First-principles data

Task: estimate the MS-B86bl result for a (11-20) thin film of Al1 Ga2 Ni2 (~8 Å thick, indexed on the ordered crystal's axes).
Answer: work function 4.64 eV

Q: What does HISS give for the (010) surface of B4 Mo2 Nb1 V1 (space group Amm2, no. 38) (7.9 Å slab)?
A: The work function is 4.17 eV.

Task: estimate the PBEsol+U result for the (100) surface of Ag1 O6 V2 (space group P-1, no. 2) (10.4 Å slab).
Answer: work function 6.55 eV

Task: estimate the r2SCAN result for the (0001) surface of Al4 Co1 Ir2 (space group R-3m, no. 166) (6.6 Å slab).
Answer: work function 4.44 eV

Q: What does HSE06 give for the (11-20) surface of Mg1 N1 Sc2 (space group P6_3/mmc, no. 194) (8.0 Å slab)?
A: The work function is 3.30 eV.

Task: estimate the LDA result for the (010) surface of Zr2S3 (space group C2/m) (10.7 Å film).
Answer: work function 4.34 eV

Task: estimate the r2SCAN result for the (111) surface of AuCu3-type uranium trialuminide (9.7 Å slab) (remark: not the ground state; doubtful).
Answer: work function 3.52 eV

Q: What does TM give for the (10-10) surface of Ni1 Pt1 Y1 (space group P-62m, no. 189) (17.6 Å slab)?
A: The work function is 3.43 eV.

Q: What does PBEsol give for the (101) surface of Al1 Fe2 Ti3 (space group P4/mmm, no. 123) (11.1 Å slab)?
A: The work function is 3.90 eV.

Q: What does r2SCAN give for the (110) surface of Al1 Cr4 (space group I4/m, no. 87) (13.6 Å slab)?
A: The work function is 3.95 eV.

Task: estimate the r2SCAN+SOC result for the (101) surface of Al2 Nb1 Ta2 (space group P4/mbm, no. 127) (12.4 Å slab).
Answer: work function 3.92 eV

Task: estimate the r2SCAN result for the (110) surface of Al1 Cu1 Ir1 Zr1 (space group F-43m, no. 216) (8.9 Å slab).
Answer: work function 3.91 eV

Task: estimate the BEEF-vdW result for the (110) surface of full-Heusler TiFe2Si (9.9 Å slab).
Answer: work function 4.58 eV

Q: What does HISS give for the (10-10) surface of β-HCoO2 (8.2 Å slab) (remark: doubtful)?
A: The work function is 6.78 eV.

Q: What does r2SCAN+rVV10 give for the (11-20) surface of PtAuAg2 (space group R-3m) (8.4 Å film)?
A: The work function is 4.55 eV.

Q: What does r2SCAN+rVV10 give for the (11-20) surface of Al1 Ru4 Ta3 (space group R-3m, no. 166) (8.7 Å slab)?
A: The work function is 4.78 eV.

Task: estimate the HSEsol+SOC result for a (100) film of NiAu5 (about 13 Å thick ({100} on the underlying tetragonal axes), with Cu for the outermost Au) (remark: doubtful).
Answer: work function 4.67 eV

Q: What does HISS give for the (10-10) surface of Sr6SiSn2 (space group P-62m) (14.9 Å film)?
A: The work function is 2.31 eV.

Q: What does PBEsol give for the (11-20) surface of Pd1 Sc1 Si1 (space group P-6m2, no. 187) (6.3 Å slab) (remark: doubtful: the cells may differ in a second way, such as a distortion that only some of them made, so their differences needn't come from the stated change)?
A: The work function is 4.21 eV.

Q: What does SCAN+rVV10 give for the (10-10) surface of Sc3Pt2 (space group P-3m1) (11.8 Å film)?
A: The work function is 3.91 eV.

Q: What does PBEsol give for the (100) surface of Ba1 Ga1 Zn3 (space group I4mm, no. 107) (6.7 Å slab)?
A: The work function is 3.29 eV.

Q: What does r2SCAN give for the (101) surface of Ni1 V1 (space group P4/nmm, no. 129) (10.3 Å slab)?
A: The work function is 4.69 eV.

Q: What does vdW-DF-cx give for a (001) film of Ni4Al (about 7 Å thick, with In for the outermost Al)?
A: The work function is 4.50 eV.

Q: What does HSE06 give for a (110) thin film of Au1 Mg1 Y2 (around 8 angstroms thick, outermost gold swapped out for mercury)?
A: The work function is 3.91 eV.

Q: What does r2SCAN+D3(BJ) give for a nanosheet of Se12 Ta7 (space group C2/m, no. 12) (2-layer-thick film)?
A: The work function is 5.51 eV.

Task: estimate the HSE06 result for a (001) thin film of As2 Zr3 (around 10 Å in thickness).
Answer: work function 3.96 eV

Q: What does r2SCAN+rVV10 give for the (111) surface of L12 titanium trialuminide (9.1 Å slab)?
A: The work function is 4.47 eV.

Task: estimate the PBEsol result for the (001) surface of Hf1 O4 V1 (space group P2_1/c, no. 14) (14.6 Å slab).
Answer: work function 5.08 eV

Task: estimate the r2SCAN result for the (11-20) surface of Au1 In2 Ni1 Pd1 (space group P3m1, no. 156) (8.7 Å slab).
Answer: work function 4.43 eV

Task: estimate the r2SCAN result for arsenic incorporated on the selenium sublattice (site 4 of 4) in a sheet of S2 Se4 Sn2 Zr1 (substitution level 1/12) (remark: doubtful).
Answer: work function 6.30 eV

Q: What does r2SCAN give for a (11-20) thin film of Ca1 Ga2 La1 Pd4 (around 9 angstroms thick, outermost calcium swapped out for barium)?
A: The work function is 2.94 eV.

Q: What does LDA give for the (311) surface of fluorite-type PtSn2 (space group Fm-3m, no. 225) (9.7 Å slab)?
A: The work function is 4.71 eV.